First-principles data

1. alpha-Al2O3 (R-3c), As on Al's site, charge -3, spin 1/2, about C1 symmetry, nucleus: O with 3 Al at 1.81 to 1.85 Å and 1 As at 1.99 Å, 1.99 Å from the atom with the most spin: r²SCAN on HSE06 geometries (remark: this charge is never the stable one) electric quadrupole interaction constant eQV_zz/h of O-17 -1.45 MHz, Voronoi spin population of the atom 0.074 electrons
2. Mo (Im-3m), Cu on Mo's site at the 1/2⟨111⟩ 71° mixed dislocation, Burgers vector 1/2⟨111⟩, line along ⟨111⟩, glide plane (110), one defect per 8.1 Å of line: RPBE on PBEsol geometries (remark: the same calculation in r2SCAN missed its lab check in other metals) defect–dislocation binding energy, positive for attraction 0.93 eV